Relaxed structures from a DFT study of these cases:
- a Ga vacancy with added 3 H near the interface of amorphous SiO2 on amorphous InGaZnO4
- a Ga vacancy near the interface of amorphous SiO2 on amorphous InGaZnO4

They can include metastable forms and reference structures, such as a clean host or a free molecule. Learned potentials proposed many of the starting structures, and made any amorphous part.

A periodic cell (Ga19H3In20O150Si35Zn20), relaxed in r2SCAN:
247
Lattice="11 0 0 0 11 0 0 0 26.3236" pbc="T T T"
O 6.92 4.615 0.028
Si 9.366 10.015 0.046
O 9.956 0.473 0.109
O 7.707 10.034 0.243
Zn 9.066 2.062 0.409
O 6.89 1.992 0.498
Zn 0.535 5.905 0.524
O 1.56 7.64 0.545
O 4.71 3.78 0.623
Ga 6.376 0.249 0.703
O 2.109 2.582 0.716
In 5.475 5.884 1
O 9.65 6.054 1.042
O 6.844 7.44 1.075
O 3.082 10.616 1.057
O 10.002 9.028 1.173
Zn 3.048 4.019 1.917
O 9.319 3.132 1.977
O 1.184 4.908 2.15
In 8.722 7.536 2.095
Ga 0.707 8.751 2.059
In 2.057 1.096 2.199
O 5.895 10.964 2.429
Zn 4.204 9.652 2.548
O 4.339 5.519 2.727
Ga 10.835 3.747 2.767
O 0.724 10.573 2.795
O 2.343 8.542 3.012
Zn 7.951 2.59 3.14
O 6.134 3.027 3.238
O 3.289 2.631 3.288
O 10.675 7.618 3.256
O 0.695 2.274 3.512
O 3.382 0.017 3.695
Zn 3.562 7.141 3.693
O 8.098 8.738 3.684
O 7.093 5.782 3.787
Zn 7.315 10.453 3.775
In 5.019 1.385 3.928
Ga 5.614 4.664 3.874
Zn 0.68 6.112 3.94
O 5.01 8.44 3.919
O 8.558 0.99 4.098
O 10.262 4.711 4.278
Ga 1.903 9.958 4.312
In 10.633 0.766 4.576
Zn 6.65 7.58 4.606
O 2.326 6.309 4.941
Ga 2.442 2.354 4.962
In 9.729 8.465 5.139
O 6.203 0.166 5.267
O 0.191 9.861 5.261
In 8.406 5.149 5.39
O 1.676 0.801 5.553
O 4.885 4.921 5.556
O 4.193 2.159 5.742
Zn 4.84 9.544 5.702
O 7.248 3.434 5.811
O 2.762 9.122 5.764
O 8.248 7.18 5.91
O 1.794 3.753 5.979
Zn 10.883 3.808 6.031
In 7.859 1.355 6.237
O 10.023 2.019 6.199
Ga 3.122 5.042 6.219
O 0.062 7.18 6.289
Ga 1.842 7.65 6.45
O 5.917 8.112 6.56
O 8.598 9.9 6.575
Ga 5.753 3.859 6.952
O 9.653 4.859 7.028
Ga 4.479 1.324 7.345
In 2.054 10.608 7.288
O 3.091 6.536 7.365
Ga 7.566 8.508 7.35
O 4.329 10.497 7.422
Zn 5.062 6.825 7.723
O 6.099 2.107 7.757
O 3.858 4.033 7.76
Ga 10.117 6.462 7.806
O 6.323 5.311 8.035
Zn 10.575 1.838 8.072
O 1.62 8.653 8.149
Zn 9.577 10.247 8.213
O 8.612 1.146 8.323
O 2.859 1.444 8.32
O 0.346 0.076 8.421
O 8.954 7.766 8.449
Ga 2.483 3.223 8.616
O 0.649 3.272 8.901
O 0.503 6.099 9.004
O 6.969 9.33 9.045
O 4.488 7.862 9.327
Ga 7.182 1.412 9.409
In 2.348 7.054 9.367
In 4.918 9.898 9.396
Ga 7.301 5.049 9.564
O 9.065 5.252 9.603
Zn 0.951 9.546 9.792
Ga 10.738 4.598 9.915
O 5.556 0.807 10.045
O 6.915 3.273 10.183
O 9.934 9.683 10.203
O 2.92 10.206 10.179
In 8.265 8.291 10.418
O 3.158 2.988 10.469
O 3.544 5.763 10.5
Zn 5.052 2.656 10.61
In 2.425 1.038 10.749
O 6.622 6.364 10.826
Ga 4.86 6.941 10.909
O 8.246 0.888 11.146
O 1.541 8.159 11.142
H 10.502 2.46 11.236
Ga 9.998 0.159 11.285
O 0.44 1.246 11.257
O 9.911 3.28 11.347
O 0.804 5.034 11.44
Zn 2.744 4.499 11.639
O 9.194 7.016 11.914
In 7.937 2.816 12.036
In 0.237 6.95 12.182
O 4.413 8.208 12.183
O 7.157 8.947 12.21
O 5.75 2.398 12.472
O 3.39 1.102 12.743
Zn 7.422 6.753 12.656
Zn 7.709 10.774 12.795
Zn 0.165 3.891 12.893
O 9.721 10.497 13.021
O 7.424 4.617 13.143
H 9.485 5.903 13.143
In 2.498 8.67 13.074
O 4.279 5.038 13.197
Si 4.917 1.254 13.348
Ga 5.617 8.934 13.379
O 5.792 10.873 13.362
O 2.121 6.551 13.475
O 2.075 3.892 13.671
O 0.364 8.428 13.689
O 10.166 5.506 13.765
O 1.314 10.704 13.814
O 8.238 1.874 13.922
H 7.96 4.467 13.943
Si 10.888 9.931 14.03
O 10.859 2.4 14.066
Si 2.911 5.286 14.063
In 1.927 1.698 14.27
In 5.588 3.856 14.299
O 6.496 7.426 14.278
O 3.982 9.127 14.572
O 4.716 2.033 14.753
Si 9.457 2.338 14.884
O 9.063 3.865 15.39
Si 9.694 5.351 15.368
O 10.248 9.988 15.522
O 3.31 5.453 15.617
O 8.572 6.466 15.611
Si 6.92 6.582 15.627
O 6.317 5.114 15.674
Si 4.022 9.645 16.127
O 9.684 1.459 16.208
O 1.977 2.02 16.248
O 0.049 5.466 16.192
O 5.383 10.497 16.244
O 2.734 10.533 16.502
O 7.88 10.648 16.544
Si 9.47 10.902 16.598
O 6.501 7.393 16.951
O 4.421 3.63 17.109
Si 3.557 4.983 17.146
Si 6.495 0.107 17.23
O 4.109 8.429 17.174
Si 2.463 0.937 17.312
O 6.306 1.719 17.361
Si 0.574 5.356 17.724
O 2.08 4.774 17.786
Si 5.183 7.458 17.892
Si 4.992 2.426 18.02
O 4.41 6.046 18.015
O 3.828 1.314 18.113
O 10.021 10.617 18.081
O 0.555 6.872 18.296
O 1.367 0.718 18.47
O 10.54 4.414 18.526
O 6.397 10.504 18.722
Si 10.903 0.531 19.09
O 10.102 1.923 19.275
O 5.731 8.028 19.313
O 5.386 3.004 19.479
O 2.581 8.063 19.578
Si 1.18 7.264 19.731
Si 10.327 3.425 19.795
Si 5.851 9.559 19.898
O 4.327 9.916 20.32
O 1.471 5.885 20.498
O 0.061 10.829 20.524
O 3.11 3.742 20.565
O 0.18 8.208 20.575
O 0.636 3.435 20.728
O 9.059 3.927 20.673
Si 4.707 3.728 20.75
O 5.144 5.285 20.85
Si 3.309 8.786 20.844
Si 1.794 4.455 21.153
O 6.746 9.771 21.209
Si 0.57 9.572 21.384
O 4.022 7.621 21.724
O 2.163 9.556 21.674
Si 4.992 6.367 22.045
O 5.06 2.94 22.106
Si 8.827 3.886 22.278
O 6.48 6.89 22.29
O 7.625 2.878 22.626
O 1.934 4.761 22.734
O 8.89 7.949 22.733
O 10.89 9.625 22.824
Si 6.83 10.29 22.761
O 8.494 5.347 22.901
O 6.115 0.731 22.975
O 10.227 3.474 22.962
O 8.421 10.538 23.035
Si 6.178 2.334 23.099
Si 7.828 6.811 23.139
O 4.395 5.578 23.349
Si 9.43 9.331 23.399
O 6.264 9.166 23.738
Si 2.935 5.152 23.945
Si 10.631 3.55 24.53
O 5.838 2.83 24.608
O 7.577 6.848 24.746
O 0.79 2.449 24.766
O 2.446 6.478 24.765
O 3.002 3.807 24.856
O 9.565 9.172 24.991
O 3.032 1.02 25.114
O 10.96 5.041 25.118
O 2.908 9.232 25.153
O 9.195 3.274 25.272
Si 2.271 2.452 25.433
In 6.347 8.488 25.645
In 8.748 5.343 25.704
Si 2.804 7.713 25.788
Si 3.503 10.613 25.824
O 5.145 10.471 25.885
Si 6.032 3.257 26.164
O 4.345 7.416 26.319

A periodic cell (Ga19H3In20O150Si35Zn20, charge +6, net moment 2 μB), relaxed in r2SCAN:
247
Lattice="11 0 0 0 11 0 0 0 26.3236" pbc="T T T"
Si 9.415 10.036 0.09
O 7.742 10.027 0.191
O 4.683 10.242 0.323
O 6.788 1.863 0.421
Zn 8.842 2.068 0.395
Zn 0.56 5.732 0.454
O 1.711 7.371 0.547
O 9.974 0.507 0.558
O 1.958 2.357 0.649
O 4.678 3.649 0.645
Ga 6.315 0.12 0.707
O 1.942 10.251 0.74
In 5.502 5.766 0.929
O 9.659 5.955 0.993
O 6.761 7.46 1.143
O 10.113 8.983 1.117
In 0.858 0.818 1.594
Zn 3.014 3.604 1.816
Ga 1.074 8.674 1.823
In 8.743 7.533 1.874
O 9.297 3.145 1.955
O 1.247 4.72 2.111
O 6.197 10.914 2.521
Zn 4.644 9.569 2.553
O 4.498 5.537 2.716
Ga 10.851 3.66 2.75
O 2.823 8.616 2.824
O 0.13 7.485 3.043
O 0.69 10.263 3.141
Zn 8.112 2.408 3.178
O 3.631 0.096 3.287
O 0.593 2.049 3.295
O 3.536 2.849 3.513
O 6.37 2.978 3.501
Zn 3.858 7.142 3.65
O 8.345 8.637 3.641
Zn 1.052 5.935 3.745
Ga 5.654 4.633 3.836
In 5.167 1.347 3.911
O 7.166 5.741 3.886
Zn 7.49 10.338 3.883
O 5.306 8.413 4.137
Ga 2.317 10.093 4.069
O 8.654 0.908 4.259
O 10.506 4.562 4.385
In 10.743 0.706 4.721
In 10.182 8.298 4.715
Zn 6.994 7.533 4.764
O 2.591 6.284 4.884
Ga 2.668 2.32 5.016
In 8.613 5.063 5.192
O 6.252 0.074 5.338
O 1.871 0.701 5.394
O 4.973 4.784 5.556
O 2.832 9.209 5.635
O 8.811 7.063 5.831
O 10.788 9.918 5.808
O 4.397 2.043 5.88
Zn 5.104 9.391 5.857
O 1.961 3.649 6.141
O 0.408 7.119 6.071
O 7.518 3.463 6.22
Zn 0.004 3.707 6.204
Ga 3.245 5.059 6.203
In 7.926 1.297 6.348
O 10.133 1.961 6.34
Ga 2.125 7.658 6.371
Ga 5.647 3.598 6.848
O 6.342 8.001 6.767
O 9.636 4.886 7.175
In 2.095 10.568 7.228
Ga 4.692 0.934 7.344
O 3.349 6.564 7.339
Ga 10.182 6.743 7.408
O 8.287 10.529 7.394
Zn 10.143 9.896 7.64
O 4.504 10.146 7.616
O 6.138 1.921 7.833
Ga 7.645 8.835 7.772
O 3.944 3.989 7.858
Zn 5.388 6.703 7.891
Ga 8.154 4.088 8.125
O 6.409 4.926 8.135
O 1.764 8.687 8.137
O 3.044 1.23 8.269
Zn 10.426 1.691 8.291
O 9.347 8.161 8.314
Ga 2.49 2.984 8.429
O 0.444 0.069 8.477
O 8.549 2.272 8.622
O 0.672 3.231 8.699
O 0.546 6.204 8.733
In 2.451 7.042 9.297
O 4.607 7.582 9.534
O 7.021 9.036 9.518
Ga 6.998 1.651 9.594
Zn 4.956 4.215 9.636
Ga 10.995 4.703 9.574
O 9.108 4.836 9.673
In 4.986 9.596 9.744
Zn 1.054 9.701 9.931
O 5.534 0.577 10.199
O 3.175 3.029 10.249
O 6.489 3.272 10.374
H 8.649 4.743 10.526
O 3.615 5.555 10.459
H 9.318 6.606 10.492
O 2.918 10.176 10.649
In 3.508 1.114 10.722
In 8.59 9.027 10.803
O 10.301 10.167 10.753
O 6.553 6.159 11.142
O 1.6 8.005 11.094
O 8.322 1.264 11.332
O 0.576 4.94 11.326
O 9.424 7.165 11.277
Ga 4.66 6.812 11.393
Zn 2.613 4.317 11.528
Ga 10.162 0.763 11.648
O 0.672 1.784 11.903
O 4.75 8.593 11.991
O 8.06 4.914 12.21
In 7.255 2.894 12.26
O 7.015 5.809 12.333
In 0.287 6.912 12.311
In 2.718 9.076 12.675
O 7.563 9.311 12.668
Zn 0.32 3.705 12.769
O 3.373 0.957 12.879
O 5.334 2.74 12.979
H 9.275 5.347 13.131
O 4.315 5.985 13.066
Zn 7.83 0.238 13.239
O 9.809 0.021 13.374
O 5.86 0.112 13.428
O 2.254 4.369 13.415
Ga 5.723 9.18 13.488
O 10.295 8.363 13.565
Si 4.781 1.315 13.65
O 10.087 5.484 13.691
O 1.968 7.066 13.66
O 1.222 10.2 13.752
In 1.485 1.343 13.904
Si 2.946 5.793 13.915
O 8.067 2.118 14.048
Zn 8.444 8.138 13.988
Si 10.672 9.841 14.113
O 10.729 2.665 14.202
O 4.019 9.313 14.44
O 6.566 7.862 14.562
In 5.036 3.785 14.93
O 6.465 5.144 14.9
Si 9.337 2.511 15.019
O 4.506 1.823 15.139
Si 9.632 5.41 15.325
O 3.473 5.453 15.475
Si 6.824 6.558 15.53
O 8.514 6.6 15.456
O 8.978 3.984 15.617
O 10.176 9.902 15.652
O 1.965 1.894 15.787
O 10.967 5.686 16.125
Si 4 9.637 16.065
O 9.609 1.441 16.176
O 5.348 10.466 16.333
O 2.696 10.475 16.493
O 7.806 10.661 16.574
Si 9.395 10.914 16.677
O 4.127 8.289 16.926
O 4.466 3.786 17.047
O 6.34 6.839 17.018
Si 2.382 0.978 17.06
Si 3.418 5.069 17.114
Si 6.435 0.125 17.314
O 6.217 1.747 17.372
O 1.928 4.702 17.536
Si 0.469 5.426 17.654
O 3.641 1.498 17.946
Si 5.068 7.383 17.883
Si 4.908 2.475 18.004
O 1.143 0.993 18.068
O 4.105 6.095 18.123
O 9.922 10.669 18.163
O 0.605 6.894 18.286
O 10.435 4.481 18.436
O 6.359 10.589 18.828
Si 10.877 0.679 19.009
O 5.677 8.084 19.197
O 9.987 2.002 19.264
O 5.275 3.079 19.434
O 2.572 8.016 19.65
Si 10.255 3.515 19.739
Si 1.106 7.33 19.758
Si 5.781 9.56 19.931
O 4.256 9.897 20.347
O 0.401 0.024 20.368
O 3.088 4.084 20.413
O 0.108 8.402 20.435
O 0.62 3.479 20.591
Si 4.653 3.861 20.707
O 9.026 4.06 20.652
O 1.215 6.002 20.66
O 5.304 5.338 20.89
Si 3.28 8.747 20.922
Si 1.706 4.536 21.105
O 6.624 9.636 21.302
Si 0.586 9.71 21.281
O 4.055 7.607 21.785
O 2.117 9.479 21.766
O 4.877 2.99 22.043
Si 5.022 6.357 22.12
Si 8.767 3.917 22.24
O 7.471 3.015 22.539
O 6.459 6.937 22.549
O 10.731 9.912 22.609
O 1.887 4.577 22.709
O 5.99 0.793 22.792
Si 6.664 10.326 22.792
O 10.141 3.36 22.894
O 8.902 8.031 22.86
Si 6.045 2.384 22.978
O 8.56 5.366 22.998
O 8.237 10.577 23.122
Si 7.898 6.835 23.231
O 4.359 5.464 23.329
Si 9.402 9.497 23.366
Si 2.918 4.942 23.886
O 5.997 9.43 23.957
Si 10.583 3.347 24.446
O 5.733 2.774 24.536
O 0.727 2.219 24.678
O 2.975 3.584 24.808
O 2.383 6.224 24.75
O 7.699 6.875 24.861
O 9.776 9.522 24.943
O 10.927 4.806 25.125
O 2.945 8.98 25.087
O 2.988 0.799 25.163
O 9.132 3.08 25.186
Si 2.21 2.249 25.348
In 8.769 5.183 25.633
In 6.291 8.344 25.611
Si 2.865 7.458 25.684
Si 3.141 10.363 25.935
Si 5.95 3.154 26.08
O 4.431 7.171 26.121
O 6.896 4.487 26.287

A periodic cell (Ga19H3In20O150Si35Zn20, charge +6, net moment 2 μB), relaxed in r2SCAN:
247
Lattice="11 0 0 0 11 0 0 0 26.3236" pbc="T T T"
Si 9.374 10.091 0.025
O 7.687 9.956 0.158
O 9.803 0.59 0.316
O 4.768 10.229 0.259
O 6.842 1.902 0.384
O 1.614 7.481 0.52
O 4.74 3.727 0.621
Zn 0.539 5.83 0.621
Ga 6.379 0.166 0.697
Zn 8.919 2.166 0.672
O 2.211 2.498 0.735
O 2.092 10.39 0.829
In 5.498 5.786 0.877
O 9.636 6.065 0.861
O 6.734 7.457 1.129
O 10.089 9.114 1.151
In 8.733 7.61 1.825
Ga 0.997 8.796 1.833
Zn 3.14 3.868 1.945
In 1.988 1.007 2.195
O 9.218 3.257 2.222
O 1.203 4.755 2.186
Zn 4.685 9.451 2.478
O 6.186 10.88 2.487
O 4.437 5.442 2.683
O 2.787 8.476 2.788
Ga 10.874 3.611 2.875
O 0.046 7.504 3.059
O 6.178 2.908 3.188
O 0.828 10.269 3.204
O 3.607 10.967 3.315
O 0.651 2.054 3.421
Zn 8.011 2.496 3.47
O 3.333 2.597 3.485
Zn 3.798 7.047 3.658
O 8.285 8.561 3.651
Ga 5.711 4.578 3.753
Zn 0.982 5.971 3.817
Zn 7.568 10.335 3.759
In 5.159 1.261 3.928
O 7.192 5.682 3.862
O 5.232 8.342 4.12
Ga 2.388 9.81 4.105
O 8.736 0.845 4.21
O 10.57 4.559 4.521
In 10.809 0.605 4.697
Zn 6.916 7.462 4.685
In 10.069 8.195 4.775
O 2.562 6.201 4.95
Ga 2.731 2.22 5.184
O 6.363 10.998 5.242
In 8.616 4.968 5.253
O 1.891 0.618 5.508
O 5.016 4.707 5.484
O 7.479 3.219 5.607
O 2.799 9.05 5.701
Zn 5.159 9.507 5.753
O 10.575 9.855 5.832
O 8.721 6.947 5.919
O 4.465 1.931 5.961
O 0.305 7.016 6.129
Ga 3.358 5.03 6.232
In 8.039 1.21 6.268
O 10.209 1.904 6.325
O 2.06 3.594 6.338
Zn 0.023 3.681 6.295
Ga 2.004 7.561 6.441
Ga 5.767 3.407 6.624
O 6.337 8.042 6.717
In 2.241 10.503 7.292
O 9.562 4.787 7.355
H 6.994 5.646 7.393
O 3.278 6.505 7.405
Ga 10.09 6.647 7.494
O 6.401 1.916 7.642
O 4.458 10.128 7.56
O 8.264 10.607 7.627
Zn 10.146 9.882 7.713
Ga 4.834 0.926 7.772
Zn 4.94 7.483 7.827
Ga 7.575 8.899 7.793
O 4.192 3.929 7.865
O 6.771 4.835 7.877
O 1.699 8.604 8.146
O 3.037 1.257 8.345
Zn 10.595 1.66 8.25
Ga 2.585 3.056 8.323
O 9.253 8.119 8.365
O 0.528 0.011 8.51
O 8.782 2.25 8.662
Ga 8.289 4.035 8.677
O 0.763 3.217 8.773
O 0.492 6.156 8.823
In 2.372 6.96 9.384
Ga 7.247 1.474 9.453
O 6.852 8.917 9.495
O 4.349 7.794 9.599
O 5.575 0.663 9.681
Zn 4.964 3.988 9.711
Ga 0.102 4.634 9.744
Zn 1.002 9.547 9.906
In 4.921 9.747 10.026
O 6.76 3.28 10.063
O 3.167 3.064 10.249
O 9.263 4.711 10.153
O 3.826 5.529 10.447
H 9.13 5.609 10.633
In 8.542 8.663 10.626
O 10.201 9.918 10.647
In 2.558 1.186 10.719
O 2.83 10.192 10.659
O 1.594 7.976 11.122
O 8.305 1.152 11.194
O 0.797 4.966 11.432
Ga 4.66 6.906 11.392
Ga 10.102 0.511 11.543
O 9.248 6.938 11.54
Zn 2.795 4.375 11.61
O 6.766 5.414 11.577
O 6.591 6.747 11.585
O 0.699 1.414 11.713
O 4.676 8.7 11.992
In 7.327 2.862 12.077
In 0.21 6.972 12.289
O 7.607 4.99 12.531
O 7.466 9.337 12.453
O 5.353 2.79 12.715
In 2.663 9.059 12.744
O 3.259 1.073 12.788
Zn 7.772 0.173 13.12
Zn 0.484 4.027 13.117
H 9.311 5.42 13.097
O 4.273 6.137 13.072
O 5.765 0.153 13.216
O 9.749 10.931 13.314
Si 4.738 1.412 13.425
Zn 8.36 7.85 13.39
O 2.383 4.42 13.515
Ga 5.719 9.227 13.471
O 10.233 8.292 13.645
O 10.08 5.45 13.707
O 1.894 7.109 13.693
O 1.144 10.146 13.754
In 1.417 1.265 13.907
O 8.038 2.066 13.898
O 10.663 2.581 13.931
Si 2.955 5.92 13.976
Si 10.586 9.777 14.137
O 6.639 7.875 14.411
O 4.013 9.312 14.442
In 5.053 3.825 14.85
O 4.548 1.9 14.94
Si 9.312 2.461 14.858
O 6.4 5.229 14.92
Si 9.571 5.382 15.35
O 8.955 3.917 15.49
O 3.471 5.636 15.519
O 8.501 6.57 15.479
Si 6.838 6.652 15.485
O 1.848 1.959 15.73
O 10.183 9.924 15.681
O 9.633 1.443 16.043
O 10.927 5.587 16.142
Si 3.96 9.71 16.054
O 5.322 10.532 16.267
O 2.645 10.562 16.407
O 7.78 10.743 16.53
Si 9.372 10.954 16.645
O 6.314 7.032 16.936
Si 2.294 1.06 16.992
O 4.454 3.847 16.976
O 4.056 8.403 16.981
Si 3.433 5.147 17.107
Si 6.405 0.191 17.257
O 6.175 1.81 17.301
O 1.951 4.752 17.553
Si 0.47 5.426 17.675
O 3.587 1.569 17.843
Si 4.86 2.526 17.93
Si 5.053 7.477 17.859
O 1.108 1.033 18.066
O 4.149 6.15 18.119
O 9.857 10.755 18.151
O 0.587 6.913 18.27
O 10.456 4.505 18.514
O 6.312 10.66 18.773
Si 10.851 0.714 19.008
O 5.678 8.145 19.184
O 9.971 2.039 19.319
O 5.219 3.093 19.38
O 2.56 8.062 19.622
Si 1.106 7.354 19.738
Si 10.246 3.54 19.809
Si 5.772 9.628 19.892
O 4.247 9.955 20.328
O 0.354 0.022 20.357
O 0.1 8.398 20.444
O 3.042 4.016 20.45
O 1.254 6.015 20.628
O 0.574 3.504 20.713
Si 4.623 3.848 20.675
O 9.031 4.096 20.751
O 5.219 5.346 20.821
Si 3.272 8.8 20.89
Si 1.697 4.558 21.136
O 6.643 9.704 21.243
Si 0.567 9.723 21.277
O 4.064 7.656 21.739
O 2.107 9.511 21.746
O 4.918 3.003 22.015
Si 5.011 6.389 22.04
Si 8.77 3.914 22.328
O 6.505 6.888 22.369
O 7.487 3.012 22.631
O 10.727 9.908 22.62
O 1.876 4.647 22.747
O 5.994 0.792 22.809
O 8.921 8.002 22.796
Si 6.654 10.315 22.765
Si 6.035 2.377 22.991
O 10.107 3.292 23.021
O 8.576 5.361 23.138
O 8.222 10.538 23.144
Si 7.863 6.869 23.183
O 4.372 5.544 23.303
Si 9.396 9.463 23.36
O 5.947 9.356 23.846
Si 2.95 5.018 23.892
O 5.703 2.779 24.536
Si 10.726 3.326 24.493
O 0.881 2.26 24.75
O 3.048 3.675 24.817
O 2.372 6.286 24.754
O 7.573 6.965 24.793
O 9.734 9.389 24.943
O 0.042 4.853 25.115
O 2.907 9.054 25.098
O 3.123 0.88 25.205
Si 2.364 2.326 25.437
O 9.428 3.283 25.506
In 8.709 5.335 25.532
In 6.212 8.441 25.614
Si 2.809 7.534 25.7
Si 3.199 10.42 25.942
Si 5.993 3.179 26.063
O 6.936 4.521 26.206
O 4.362 7.234 26.178

A periodic cell (Ga19H3In20O150Si35Zn20, charge +6, net moment 2 μB), relaxed in r2SCAN:
247
Lattice="11 0 0 0 11 0 0 0 26.3236" pbc="T T T"
Si 9.372 10.087 0.024
O 7.682 9.975 0.144
O 9.825 0.575 0.34
O 4.739 10.221 0.279
O 6.822 1.897 0.396
O 1.598 7.463 0.538
Zn 8.905 2.146 0.641
O 4.724 3.747 0.596
Zn 0.529 5.805 0.628
Ga 6.36 0.156 0.713
O 2.128 2.503 0.684
O 2.049 10.379 0.794
In 5.518 5.798 0.916
O 9.633 6.027 0.888
O 6.793 7.439 1.128
O 10.066 9.087 1.141
Ga 0.928 8.804 1.841
Zn 3.092 3.885 1.86
In 8.772 7.58 1.907
In 1.893 1.007 2.139
O 1.135 4.742 2.227
O 9.227 3.119 2.263
Zn 4.575 9.468 2.45
O 6.135 10.889 2.499
O 4.375 5.448 2.665
O 2.594 8.485 2.847
Ga 10.824 3.604 2.954
O 10.87 7.505 3.102
O 0.724 10.357 3.139
O 6.13 2.923 3.188
O 3.262 2.576 3.321
O 3.503 10.945 3.259
Zn 7.933 2.429 3.464
O 0.706 2.113 3.626
Zn 3.652 7.04 3.615
O 8.196 8.551 3.727
In 5.026 1.284 3.835
Ga 5.621 4.575 3.764
Zn 0.839 5.981 3.842
O 7.129 5.649 3.885
Zn 7.392 10.296 3.884
O 5.127 8.311 4.021
Ga 2.248 9.877 4.151
O 8.613 0.794 4.273
O 10.44 4.548 4.568
Zn 6.78 7.425 4.639
In 10.689 0.551 4.723
Ga 2.428 2.25 4.947
O 2.446 6.193 4.928
In 9.94 8.148 4.889
O 6.077 0.014 5.271
In 8.498 4.935 5.325
O 1.866 0.54 5.439
O 4.904 4.761 5.477
O 7.334 3.185 5.687
O 2.767 9.003 5.691
Zn 4.975 9.389 5.718
O 4.249 2.052 5.751
O 10.854 9.733 5.809
O 8.601 6.915 6.042
O 1.906 3.557 6.248
Ga 3.2 4.972 6.193
O 0.2 6.912 6.19
In 7.91 1.191 6.342
O 10.119 1.84 6.357
Zn 10.896 3.635 6.382
Ga 1.893 7.54 6.428
Ga 5.636 3.467 6.647
O 6.168 7.926 6.653
O 8.297 10.245 7.003
Ga 4.509 0.904 7.202
H 6.959 5.602 7.338
In 2.031 10.447 7.269
O 9.415 4.701 7.41
O 3.098 6.417 7.413
O 6.044 1.809 7.612
Ga 10.025 6.55 7.603
Zn 10.096 9.767 7.632
O 4.348 10.116 7.552
Zn 4.836 7.226 7.746
Ga 7.522 8.726 7.659
O 4.033 3.921 7.818
O 6.665 4.833 7.852
O 1.587 8.548 8.141
O 2.923 1.223 8.215
Zn 10.4 1.602 8.323
Ga 2.422 2.995 8.288
O 9.191 8.057 8.421
O 8.415 1.945 8.494
O 0.358 10.95 8.494
O 0.604 3.178 8.722
Ga 8.166 3.875 8.703
O 0.335 6.05 8.94
Ga 6.742 1.516 9.372
In 2.244 6.924 9.394
O 6.883 9.139 9.351
O 4.33 7.73 9.504
Zn 4.817 4.032 9.691
In 4.859 9.722 9.784
O 6.618 3.314 9.908
Ga 10.881 4.513 9.86
Zn 0.974 9.615 9.959
O 5.324 0.684 10.127
O 3.068 3.097 10.172
O 9.147 4.104 10.257
O 3.743 5.558 10.555
In 8.538 8.723 10.569
O 2.819 10.166 10.64
In 2.975 1.164 10.759
O 10.239 9.953 10.779
O 1.576 7.994 11.093
O 6.96 5.532 11.335
Ga 4.712 6.947 11.279
O 8.578 1.258 11.397
O 6.616 6.843 11.363
O 0.707 4.954 11.476
Zn 2.643 4.334 11.583
Ga 10.301 0.55 11.689
O 9.252 7.122 11.698
O 0.944 1.399 11.798
In 7.696 3.057 11.821
O 4.699 8.673 11.955
In 0.221 7.018 12.302
O 5.744 2.683 12.417
O 7.502 9.391 12.378
O 7.565 5.16 12.462
In 2.717 9.066 12.723
O 3.512 1.174 12.812
Zn 7.853 0.258 12.997
Zn 0.479 4.073 13.196
H 9.305 5.541 13.154
O 4.48 6.074 13.181
Si 5.034 1.559 13.345
O 5.941 0.176 13.36
Zn 8.486 7.998 13.354
Ga 5.805 9.276 13.394
O 9.812 10.966 13.446
O 2.402 4.428 13.504
O 2.087 7.071 13.53
H 5.273 5.784 13.723
O 10.059 5.47 13.78
O 10.374 8.317 13.803
O 1.253 10.193 13.786
In 1.633 1.328 13.87
O 10.692 2.609 14.003
Si 3.032 5.851 14.028
O 8.006 2.323 14.13
Si 10.705 9.828 14.235
O 6.758 7.899 14.367
O 4.116 9.332 14.416
O 4.858 2.16 14.818
O 6.35 5.33 14.92
Si 9.408 2.525 14.985
In 6.386 3.331 15.328
Si 9.654 5.442 15.438
Si 6.933 6.732 15.502
O 3.433 5.811 15.576
O 8.571 6.593 15.634
O 1.955 2.023 15.71
O 9.009 3.978 15.693
O 10.33 9.995 15.79
Si 4.05 9.77 16.009
O 0.072 5.58 16.132
O 9.686 1.505 16.175
O 5.393 10.629 16.264
O 2.734 10.627 16.353
O 7.872 10.775 16.627
Si 9.472 10.989 16.735
O 6.38 7.145 16.929
Si 2.379 1.108 16.963
O 4.65 3.924 16.975
O 4.122 8.497 16.981
Si 3.575 5.181 17.067
O 6.286 1.934 17.23
Si 6.473 0.248 17.266
O 2.108 4.731 17.576
Si 0.635 5.42 17.667
O 3.69 1.61 17.803
Si 4.913 2.611 17.932
Si 5.107 7.559 17.851
O 1.202 1.067 18.05
O 4.248 6.208 18.106
O 0.721 6.921 18.239
O 9.95 10.778 18.241
O 10.586 4.528 18.505
O 6.279 10.827 18.805
Si 10.975 0.752 19.039
O 5.737 8.261 19.162
O 10.083 2.073 19.337
O 5.293 3.075 19.411
O 2.643 8.113 19.619
Si 1.193 7.395 19.71
Si 10.333 3.583 19.807
Si 5.798 9.724 19.904
O 0.512 0.072 20.382
O 3.098 4.047 20.435
O 0.172 8.445 20.393
O 4.283 10.007 20.392
O 1.331 6.069 20.623
O 0.633 3.559 20.747
Si 4.669 3.85 20.689
O 9.085 4.132 20.714
O 5.288 5.336 20.85
Si 3.329 8.816 20.918
Si 1.766 4.612 21.133
O 6.695 9.775 21.24
Si 0.635 9.74 21.277
O 4.116 7.653 21.741
O 2.152 9.479 21.795
O 4.916 2.996 22.031
Si 5.063 6.393 22.055
Si 8.79 3.939 22.285
O 6.551 6.92 22.361
O 7.494 3.044 22.56
O 10.753 9.925 22.595
O 1.941 4.702 22.74
O 8.963 8.018 22.797
Si 6.694 10.339 22.781
O 6.029 0.812 22.855
Si 6.065 2.401 22.991
O 10.105 3.294 22.995
O 8.604 5.373 23.115
Si 7.906 6.882 23.176
O 8.262 10.562 23.153
O 4.431 5.558 23.332
Si 9.435 9.482 23.355
Si 3.006 5.013 23.905
O 5.993 9.361 23.851
O 5.765 2.836 24.53
Si 10.716 3.318 24.468
O 0.874 2.245 24.681
O 3.069 3.636 24.782
O 2.424 6.245 24.812
O 7.602 6.962 24.785
O 9.762 9.406 24.94
O 0.042 4.836 25.11
O 2.905 9.026 25.101
O 3.113 0.863 25.192
Si 2.343 2.307 25.393
O 9.42 3.271 25.485
In 8.71 5.335 25.546
In 6.246 8.433 25.622
Si 2.816 7.52 25.74
Si 3.177 10.403 25.933
Si 5.999 3.193 26.076
O 4.372 7.262 26.244
O 6.958 4.517 26.27
